Calculated properties

Task: estimate the r²SCAN result for the Sr-Pd-In compound SrPd2In [P6_3/mmc] (+0.5% uniaxial deformation along [11-20]).
Answer: lowest optical phonon at the zone centre (negative if imaginary) 36.74 cm⁻¹

Q: What does vdW-DF3-opt2 give for ε-tantalum nitride [P-62m] (at 4 gigapascals)?
A: The density of states within about 0.2 eV of the Fermi level is 0.097 states/eV per atom.